{"formula": "Al-substituted rutile TiO₂ (16-f.u. supercell, 2 Al_Ti, 1 oxygen vacancy)", "case": "epitaxial (100) film at a biaxial strain of +2%, most stable of the arrangements tested, P1 structure, in the ideal rutile frame", "xc": "PBEsol on r2SCAN+rVV10 geometries", "remark": "not checked against measurements; the rutile cell can't hold a distortion that may lower it", "mean Al Born charge Z* parallel to a [e]": 3.88, "average Born effective charge of Al along the b axis [e]": 4.01, "average dynamical effective charge of aluminum in the c direction [e]": 3.50, "mean Ti Born charge Z* parallel to a [e]": 5.32, "average Born effective charge of Ti along the b axis [e]": 5.62, "average dynamical effective charge of titanium in the c direction [e]": 6.84}
{"formula": "amorphous In-Ga-Zn oxide (In:Ga:Zn = 3:1:1)", "case": "H atom (neighbours Zn at 1.70 Å (which has 3 O), Zn at 1.87 Å (4 O); nearest O at 2.67 and 2.73 Å) at an O vacancy holding two H (charge 0; as two H on metals; the missing O was bonded to 1 In and 3 Zn; nearest metals Zn at 1.9 Å, Zn at 2.1 Å, In at 2.1 Å, Zn at 2.8 Å and Zn at 3.3 Å)", "xc": "HSE06 on r2SCAN geometries", "remark": "such values missed their lab check, which had only other elements; a learned potential made the glass", "C_Q(²H) [MHz]": 0.063, "electric field gradient asymmetry parameter": 0.15}
{"formula": "wurtzite-structure Al₀.₇₅Sc₀.₂₅N with 6.25% cation-site occupancy by hafnium and 2.08% charge-compensating metal-site vacancies", "case": "σ = 0, single SQS configuration, Al₃₂Sc₁₂Hf₃N₄₈", "xc": "r2SCAN+rVV10", "mean q_B(Al) [e]": 2.50, "mean q_B(Sc) [e]": 1.89, "mean q_B(Hf) [e]": 2.36, "mean q_B(N) [e]": -2.28}
{"formula": "gas-phase reaction LaEtCl2 → LaCl2 + Et", "xc": "a collision-limit estimate on PBE0-D3(BJ)", "remark": "not checked against measurements", "log10 of an upper bound on the high-pressure rate constant in s⁻¹ at 200 °C": -10.1, "log10 of an upper bound on the high-pressure rate constant in s⁻¹ at 300 °C": -5.0, "log10 of an upper bound on the high-pressure rate constant in s⁻¹ at 400 °C": -1.4}
{"formula": "interstitial Li solute atom in organically modified silicate glass (SiCOH) with two methyl groups to every three Si", "case": "in charge state +1, E_F = (E_VBM + E_CBM)/2, averaged over the most favourable site per cell", "xc": "PBEsol on r2SCAN geometries", "remark": "not checked against measurements; the glass is a bond-switching model", "solution energy referenced to bulk Li [eV]": -1.47, "solution energy relative to a free lithium atom [eV]": -3.15}
{"formula": "Al₃Ni", "sg": "Pnma", "case": "stoichiometric composition", "xc": "r2SCAN + transition-state theory with r2SCAN vibrations", "remark": "this method missed its lab check on diffusion in compounds; leaves out a mechanism that could be faster; a lower path may exist", "E_a(Ni, ∥ c, 300 °C) for net transport, non-tracer [eV]": 2.56, "log10 of the mass-transport (non-tracer) diffusion coefficient of Ni along the c axis in cm²/s at 100 °C": -35.4, "log10 of the mass-transport (non-tracer) diffusion coefficient of Ni along the c axis in cm²/s at 300 °C": -23.3, "log10 of the mass-transport (non-tracer) diffusion coefficient of Ni along the c axis in cm²/s at 400 °C": -20.0, "pre-exponential factor of the net-transport (non-tracer) diffusion coefficient of Ni along the c axis [cm²/s]": 0.2, "activation volume for net-transport (non-tracer) diffusion of Ni along the c axis [atomic volumes]": 0.27}
{"formula": "diamond-cubic Ge", "sg": "Fd-3m", "case": "vacancy of Ge next to interstitial F, net spin 0 μB at charge +1 and 1 μB at charge 0", "xc": "DD-r2SCAN + one-dimensional multiphonon theory with HSE06 coupling", "remark": "the carrier changes its orbital on the way; such values missed their lab check badly, and real capture can be far faster", "σ_p (direct multiphonon, 300 K, q = 0) [cm²]": 4.4e-15}
{"formula": "gas-phase reaction GeCl4 + H2O → GeCl3(OH) + HCl", "xc": "PBE0-D3(BJ)", "imaginary frequency of the transition state (absolute value) [cm⁻¹]": 427, "O···H separation in the TS structure for the bond undergoing scission [Å]": 1.135, "Ge···Cl separation in the TS structure for the bond undergoing scission [Å]": 2.706, "Cl-H distance of the forming bond at the TS [Å]": 1.614, "Ge-O distance of the forming bond at the TS [Å]": 1.879}